Simulation summary

When an ordered monolayer of the phosphonic acid C6H7O3P (R-PO(OH)2 → RPO3H* + H*, R = phenyl, H* on a surface anion) on bare MgO(100) (3.25 molecules per nm², 2 per cell) is calculated with optB88-vdW on rev-vdW-DF2 geometries (remark: not checked against measurements), the reaction energy per molecule (from the uncoated surface and the gas, negative if favourable) is -2.79 eV.
When an ordered monolayer of the carboxylic acid C13H23F3O2 (R-COOH → RCOO* + H*, R = 12,12,12-trifluorododecyl, H* on a surface anion) on bare rutile TiO2(110) (2.61 molecules per nm², 1 per cell) is calculated with optB88-vdW on rev-vdW-DF2 geometries (remark: not checked against measurements; sensitive to the slab's thickness), the reaction energy per molecule (from the uncoated surface and the gas, negative if favourable) is -3.15 eV.
We ran r2SCAN+rVV10 on rev-vdW-DF2 geometries on an ordered monolayer of the alcohol C10H5F17O (R-OH → RO* + ½ H2, R = 1H,1H,2H,2H-perfluorodecyl) on bare Cu(100) (3.16 molecules per nm², 1 per cell) (remark: not checked against measurements) and found that its reaction energy per molecule (from the uncoated surface and the gas, negative if favourable) is -1.43 eV and its work function of the uncoated surface is 4.66 eV.
When an ordered monolayer of the alcohol C8H18O (R-OH → RO* + ½ H2, R = octyl) on bare (111)-oriented iridium surface (Γ = 3.93 molecules nm⁻², 1/cell) is calculated with BEEF-vdW on rev-vdW-DF2 geometries (remark: not checked against measurements; a thicker slab probably binds a little more strongly), the reaction energy per molecule (from the uncoated surface and the gas, negative if favourable) is -0.17 eV.
When an ordered monolayer of the carboxylic acid C3H6O2 (R-COOH → RCOO* + ½ H2, R = ethyl) on bare (111)-oriented platinum surface (Γ = 3.75 molecules nm⁻², 1/cell) is calculated with rev-vdW-DF2 (remark: not checked against measurements), the reaction energy per molecule (from the uncoated surface and the gas, negative if favourable) is -0.40 eV, the reaction energy per area (from the uncoated surface and the gas, negative if favourable) is -1.5 eV/nm² and the work function of the uncoated surface is 5.98 eV.
We ran optB88-vdW on rev-vdW-DF2 geometries on an ordered monolayer of the carboxylic acid C5H10O2 (R-COOH → RCOO* + ½ H2, R = butyl) on bare (110)-oriented tantalum surface (Γ = 5.21 molecules nm⁻², 2/cell) (remark: not checked against measurements; a carboxylate has bent over, and binds through its carbon too) and found that its reaction energy per molecule (from the uncoated surface and the gas, negative if favourable) is -3.58 eV.
We ran rev-vdW-DF2 on an ordered monolayer of the thiol C18H38S (R-SH → RS* + H*, R = octadecyl, H* on a surface anion) on bare tetragonal SrTiO3(001), SrO-ended (3.3 molecules per nm², 1 per cell) (remark: not checked against measurements) and found that its reaction energy per molecule (from the uncoated surface and the gas, negative if favourable) is -2.76 eV and its reaction energy per area (from the uncoated surface and the gas, negative if favourable) is -9.1 eV/nm².
When an ordered monolayer of the carboxylic acid C7H5F9O2 (R-COOH → RCOO* + ½ H2, R = 1H,1H,2H,2H-perfluorohexyl) on bare Ru(0001) (3.17 molecules per nm², 2 per cell) is calculated with optB88-vdW on rev-vdW-DF2 geometries (remark: not checked against measurements), the reaction energy per molecule (from the uncoated surface and the gas, negative if favourable) is -1.99 eV.
When an ordered monolayer of the thiol C8H18S (R-SH → RS* + ½ H2, R = octyl) on bare ZrN(100) (4.77 molecules per nm², 1 per cell) is calculated with BEEF-vdW on rev-vdW-DF2 geometries (remark: not checked against measurements), the reaction energy per molecule (from the uncoated surface and the gas, negative if favourable) is -2.13 eV and the work function of the uncoated surface is 2.71 eV.
When an ordered monolayer of the thiol C11H24S (R-SH → RS* + ½ H2, R = undecyl) on pristine (110) face of RuAl (Γ = 5.32 molecules nm⁻², 2/cell) is calculated with rev-vdW-DF2 (remark: not checked against measurements; r2SCAN+rVV10's magnetism here may be an artefact), the reaction energy per molecule (from the uncoated surface and the gas, negative if favourable) is -2.84 eV, the reaction energy per area (from the uncoated surface and the gas, negative if favourable) is -15.1 eV/nm² and the work function of the uncoated surface is 4.94 eV.
We ran rev-vdW-DF2 on an ordered monolayer of the alkyne C10H18 (Ge-H* + R-C≡CH → Ge-CH=CHR*, R = octyl) on Ge(111), with one H on each top Ge atom (4.81 molecules per nm², 2 per cell) (remark: not checked against measurements) and found that its reaction energy per molecule (from the uncoated surface and the gas, negative if favourable) is -2.56 eV and its reaction energy per area (from the uncoated surface and the gas, negative if favourable) is -12.3 eV/nm².
When an ordered monolayer of the thiol C6HF5S (R-SH → RS* + H*, R = pentafluorophenyl, H* on a surface anion) on pristine m-HfO₂(001) (Γ = 3.79 molecules nm⁻², 2/cell) is calculated with r2SCAN+rVV10 on rev-vdW-DF2 geometries (remark: not checked against measurements; the surface may rebuild to a lower form), the reaction energy per molecule (from the uncoated surface and the gas, negative if favourable) is -2.10 eV.
When an ordered monolayer of the silanetriol C10H7F17O3Si (O-H* + R-Si(OH)3 → O-Si(OH)2R* + H2O, R = 1H,1H,2H,2H-perfluorodecyl) on hydroxylated rutile SnO2(110), with 4.7 terminal OH and 4.7 bridging OH per nm² (Γ = 2.33 molecules nm⁻², 1/cell) is calculated with optB88-vdW on rev-vdW-DF2 geometries (remark: not checked against measurements; sensitive to the slab's thickness; the silanes aren't cross-linked), the reaction energy per molecule (from the uncoated surface and the gas, negative if favourable) is -1.67 eV.
We ran optB88-vdW on rev-vdW-DF2 geometries on an ordered monolayer of the phosphonic acid C12H27O3P (R-PO(OH)2 → RPO3H* + H*, R = dodecyl, H* on a surface anion) on bare hexagonal La2O3(0001) (2.99 molecules per nm², 2 per cell) (remark: not checked against measurements; protons moved, so the layer isn't quite the equation's product; includes a rearrangement of the surface) and found that its reaction energy per molecule (from the uncoated surface and the gas, negative if favourable) is -4.99 eV.
When an ordered monolayer of the silanetriol C6H7F9O3Si (O-H* + R-Si(OH)3 → O-Si(OH)2R* + H2O, R = 1H,1H,2H,2H-perfluorohexyl) on fully OH-capped 4H-SiC(0001) surface, one OH per topmost Si (Γ = 3.49 molecules nm⁻², 2/cell) is calculated with rev-vdW-DF2 (remark: not checked against measurements; on the hexagonally stacked one of this polytype's two terraces; the silanes aren't cross-linked), the reaction energy per molecule (from the uncoated surface and the gas, negative if favourable) is -0.97 eV and the reaction energy per area (from the uncoated surface and the gas, negative if favourable) is -3.4 eV/nm².
When an ordered monolayer of the thiol C12H26S (R-SH → RS* + ½ H2, R = dodecyl) on clean θ-TaN(0001) (Ta-terminated) (Γ = 3.84 molecules nm⁻², 2/cell) is calculated with optB88-vdW on rev-vdW-DF2 geometries (remark: not checked against measurements; the uncoated surface has a lower, rebuilt form), the reaction energy per molecule (from the uncoated surface and the gas, negative if favourable) is -4.21 eV.
When an ordered monolayer of the carboxylic acid C12H24O2 (R-COOH → RCOO* + H*, R = undecyl, H* on a surface anion) on pristine m-ZrO₂(1̄11) (Γ = 2.25 molecules nm⁻², 1/cell) is calculated with BEEF-vdW on rev-vdW-DF2 geometries (remark: not checked against measurements), the reaction energy per molecule (from the uncoated surface and the gas, negative if favourable) is -2.65 eV.
We ran r2SCAN+rVV10 on rev-vdW-DF2 geometries on an ordered monolayer of the alcohol C18H38O (R-OH → RO* + H*, R = octadecyl, H* on a surface anion) on adsorbate-free β-phase Ga₂O₃(010) (Γ = 4.37 molecules nm⁻², 3/cell) (remark: not checked against measurements; the uncoated surface has a lower, rebuilt form) and found that its reaction energy per molecule (from the uncoated surface and the gas, negative if favourable) is -3.41 eV.
We ran BEEF-vdW on rev-vdW-DF2 geometries on an ordered monolayer of the carboxylic acid C12H25NO2 (R-COOH → RCOO* + ½ H2, R = 11-aminoundecyl) on bare (110)-oriented tungsten surface (Γ = 4.04 molecules nm⁻², 2/cell) (remark: not checked against measurements; a carboxylate has bent over, and binds through its carbon too) and found that its reaction energy per molecule (from the uncoated surface and the gas, negative if favourable) is -2.56 eV.
When an ordered monolayer of the amine C8H19N (R-NH2 → RNH2*, R = octyl) on bare (111)-oriented aluminum surface (Γ = 3.63 molecules nm⁻², 1/cell) is calculated with rev-vdW-DF2 (remark: not checked against measurements; a thicker slab binds a little more weakly), the reaction energy per molecule (from the uncoated surface and the gas, negative if favourable) is -1.32 eV and the reaction energy per area (from the uncoated surface and the gas, negative if favourable) is -4.8 eV/nm².
We ran BEEF-vdW on rev-vdW-DF2 geometries on an ordered monolayer of the carboxylic acid C5H10O2 (R-COOH → RCOO* + H*, R = butyl, H* on a surface anion) on clean rutile GeO₂ (110) surface (Γ = 4.2 molecules nm⁻², 3/cell) (remark: not checked against measurements; sensitive to the slab's thickness; protons moved, so the layer isn't quite the equation's product) and found that its reaction energy per molecule (from the uncoated surface and the gas, negative if favourable) is -1.44 eV.
We ran BEEF-vdW on rev-vdW-DF2 geometries on an ordered monolayer of the carboxylic acid C11H5F17O2 (R-COOH → RCOO* + ½ H2, R = 1H,1H,2H,2H-perfluorodecyl) on bare (111)-oriented gold surface (Γ = 2.75 molecules nm⁻², 1/cell) (remark: not checked against measurements; without the herringbone reconstruction) and found that its reaction energy per molecule (from the uncoated surface and the gas, negative if favourable) is -0.21 eV and its work function of the uncoated surface is 5.37 eV.
When an ordered monolayer of the amine C4H11N (R-NH2 → RNH2*, R = butyl) on bare tetragonal W2N(001), of the β-Mo2N type (5.46 molecules per nm², 1 per cell) is calculated with BEEF-vdW on rev-vdW-DF2 geometries (remark: not checked against measurements; the uncoated surface has a lower, rebuilt form), the reaction energy per molecule (from the uncoated surface and the gas, negative if favourable) is -1.10 eV.
When an ordered monolayer of the phosphonic acid C4H11O3P (R-PO(OH)2 → RPO3* + H2, R = butyl) on pristine (110) face of NiAl (Γ = 4.33 molecules nm⁻², 1/cell) is calculated with r2SCAN+rVV10 on rev-vdW-DF2 geometries (remark: not checked against measurements), the reaction energy per molecule (from the uncoated surface and the gas, negative if favourable) is -2.45 eV and the work function of the uncoated surface is 4.90 eV.
When an ordered monolayer of the thiol C12H26S (R-SH → RS* + ½ H2, R = dodecyl) on bare CoSi2(111), ending in a Si-Co-Si trilayer (Γ = 3.28 molecules nm⁻², 2/cell) is calculated with rev-vdW-DF2 (remark: not checked against measurements), the reaction energy per molecule (from the uncoated surface and the gas, negative if favourable) is -2.32 eV, the reaction energy per area (from the uncoated surface and the gas, negative if favourable) is -7.6 eV/nm² and the work function of the uncoated surface is 5.32 eV.
We ran optB88-vdW on rev-vdW-DF2 geometries on an ordered monolayer of the alkene C9H10 (Si-H* + R-CH=CH2 → Si-CH2CH2R*, R = benzyl) on Si(100)-(2×1):H with one H per dimer Si (Γ = 3.38 molecules nm⁻², 2/cell) (remark: not checked against measurements) and found that its reaction energy per molecule (from the uncoated surface and the gas, negative if favourable) is -1.97 eV.
We ran rev-vdW-DF2 on an ordered monolayer of the alcohol C18H38O (R-OH → RO* + H*, R = octadecyl, H* on a surface anion) on bare wurtzite ZnO(10-10) (2.98 molecules per nm², 1 per cell) (remark: not checked against measurements) and found that its reaction energy per molecule (from the uncoated surface and the gas, negative if favourable) is -2.79 eV and its reaction energy per area (from the uncoated surface and the gas, negative if favourable) is -8.3 eV/nm².
We ran optB88-vdW on rev-vdW-DF2 geometries on an ordered monolayer of the alkyne C14H26 (R-C≡CH → RCC* + ½ H2, R = dodecyl) on bare (111)-oriented nickel surface (Γ = 3.85 molecules nm⁻², 1/cell) (remark: not checked against measurements) and found that its reaction energy per molecule (from the uncoated surface and the gas, negative if favourable) is -3.09 eV.
When an ordered monolayer of the phosphonic acid C8H19O3P (R-PO(OH)2 → RPO3H* + H*, R = octyl, H* on a surface anion) on bare (11̄02)-oriented α-Al₂O₃ substrate (Γ = 2.74 molecules nm⁻², 2/cell) is calculated with optB88-vdW on rev-vdW-DF2 geometries (remark: not checked against measurements; protons moved, so the layer isn't quite the equation's product), the reaction energy per molecule (from the uncoated surface and the gas, negative if favourable) is -4.92 eV.
When an ordered monolayer of the thiol C4H10S (R-SH → RS* + ½ H2, R = butyl) on pristine (100) face of TiC (Γ = 4.29 molecules nm⁻², 2/cell) is calculated with optB88-vdW on rev-vdW-DF2 geometries (remark: not checked against measurements), the reaction energy per molecule (from the uncoated surface and the gas, negative if favourable) is -1.01 eV.
When an ordered monolayer of the alcohol C12H26O (R-OH → RO* + H*, R = dodecyl, H* on a surface anion) on pristine (101̄0) face of AlN (Γ = 2.59 molecules nm⁻², 2/cell) is calculated with r2SCAN+rVV10 on rev-vdW-DF2 geometries (remark: not checked against measurements), the reaction energy per molecule (from the uncoated surface and the gas, negative if favourable) is -4.26 eV.
When an ordered monolayer of the alcohol C18H38O (R-OH → RO* + ½ H2, R = octadecyl) on bare Co(0001) (5.44 molecules per nm², 2 per cell) is calculated with r2SCAN+rVV10 on rev-vdW-DF2 geometries (remark: not checked against measurements), the reaction energy per molecule (from the uncoated surface and the gas, negative if favourable) is -2.21 eV and the work function of the uncoated surface is 5.12 eV.